Task: estimate the r²SCAN+rVV10 result for the etch step (*CH2)2(*O)SiF + HF(g) + NH3(g) → (*CH2)(*O)SiF2 + *CH3 + NH3(g) (HF breaking the Si-C back bond, with NH3 as the proton's relay; CH2 in place of two of the site's O neighbours) on α-cristobalite SiO2(101) with 4.9 Q3 silanols per nm² (surface unit cell of 1.63 nm²) (remark: this method missed its lab check on barriers; a higher saddle may lie on the way; the saddle covers only a later part of the step).
Answer: intrinsic barrier from the adsorbed state 1.90 eV and apparent activation barrier relative to the separated reactants 0.28 eV